Calculated properties

| Crystal | System | Theory | Remark | Energy relative to 0.875 rock-salt CaO + 0.125 rock-salt BaO [meV per formula unit] |
|---|---|---|---|---|
| rock-salt CaO supercell with 2 of its 16 Ca atoms replaced by Ba | 1 SQS cell, stress = 0 | HSE06 on r2SCAN+rVV10 geometries | not checked against measurements | 114.9 |